Calculations on LiCu2AsS4 (space group #121) with HSE06 yield a computed band gap Eg of 1.95 eV.
Calculations on Mn3Co4Sn(116) surface (space group #139) with r²SCAN yield a γ_surf of 1.98 J m-2.
With PBEsol, we obtain for Zr (space group Fm-3m) an electron-phonon-coupling-weighted log-average phonon energy of 11.5 meV, a clean-limit London penetration depth of 43 nm, a coherence length ξ of the defect-free superconductor of 23 nm, a superconducting gap variation over the Fermi surface of 10 % and a twice the first moment of the Eliashberg function α²F(ω) of 233 meV².
Calculations on CuZnGaSe3 (space group Cm) (temperature: 600, bands: hse06, carriers: electrons, doping: 19) with perturbation theory (r2SCAN) yield a high-frequency dielectric constant used as input to AMSET of 8.5.
Calculations on Ca2Al3Ge (space group #8) with r2SCAN+rVV10 yield a net magnetic moment μ of 0.00 Bohr magnetons per atom.
With r²SCAN, we obtain for Y6C2O2N(131) surface (space group #12) a γ_surf of 1.07 J m-2.
Calculations on LuZrN2 (space group #166) with the bands' velocities (r2SCAN, with PBEsol's spin-orbit correction) yield a r²SCAN intraband plasma frequency with spin-orbit coupling correction, if any of 6.37 eV.
With r²SCAN, we obtain for antiperovskite Ca3BiN (space group Pm-3m) a largest eigenvalue of κ_lat (r2SCAN, phonon BTE, T = 300 K) of 5.12 W/(m K).
With r²SCAN, we obtain for CaAl2Ge2O8(0001) surface (space group #147) an ionisation energy of 5.71 eV.
Calculations on BaIrIn4(101) surface (space group #51) with r²SCAN yield a γ_surf of 0.85 J m-2.
Calculations on SiTeS (space group #14) with Slack's formula on r2SCAN's elastic constants yield a lattice thermal conductivity at 300 K from the Slack model of 0.2 W/(m K).
With HSE06, we obtain for MnPt2Se6 (space group P-31m) a computed band gap Eg of 0.45 eV.
With Boltzmann equation in r2SCAN+rVV10, we obtain for Zn5In2Te8 (space group C2) (temperature: 300) an average κL at 300 K (BTE, r2SCAN) of 4.58 W/(m K), a lattice contribution to the thermal conductivity along the least conducting axis at 300 K, calculated by solving the BTE with the r²SCAN functional of 3.35 W/(m K), a max-to-min anisotropy ratio of the phonon thermal conductivity at 300 K from r²SCAN BTE calculations of 1.60, a mean phonon Γ/ω at 300 K (r2SCAN BTE) of 1.01 % and a wave-like tunneling fraction of the lattice thermal conductivity at 300 K from the Boltzmann transport equation with r2SCAN of 2.35 %.
With rev-vdW-DF2, we obtain for HgTeSe2 (space group #131) a net magnetic moment μ of 0.00 Bohr magnetons per atom.
Calculations on Nb8Tc(332) surface (space group #139) with r²SCAN yield a work function φ of 3.78 eV.
With strained cells' levels (r2SCAN, without spin-orbit coupling), we obtain for Al2GeS (space group I-42d) a conduction-band deformation potential of 2.1 eV.
With r²SCAN, we obtain for Sr2SiO3Cl2 (space group #87) a compression modulus of 63 GPa.
Calculations on Mg4CdTe5(210) surface (space group #82) with r2SCAN+rVV10 yield a γ_surf of 0.45 J m-2.
Calculations on SrZnO2 (space group Pnma) with r²SCAN yield a formation energy per atom of -2.32 eV per atom.
Calculations on CdInPSe (space group #160) with HSE06 yield a computed minimum direct band gap of 1.36 eV.
With HSE06, with r2SCAN's spin-orbit correction, we obtain for Ba2Ag2Se3 (space group #12) (wavelength: 850, thickness: 1500, diameter: 30, bias: 3, gap: HSE06, bands: hse06) a computed photodiode band gap of 1.79 eV.
With Kwant, on bands from HSE06 with spin-orbit coupling, we obtain for BiSb3S6 (space group #11) (remark: or less, for an indirect gap, without phonons) a forward peak current density of the tunnel junction of -6 log₁₀ of A/cm².
With r2SCAN+rVV10, we obtain for Ca2MnS3 (space group #62) a formation energy per atom of -1.94 eV per atom.
With r²SCAN, we obtain for Sc2ZrN3 (space group #71) a r2SCAN electron-phonon resistivity at 300 K in the lowest-resistivity direction, including any SOC correction of 10.44 μΩ·cm.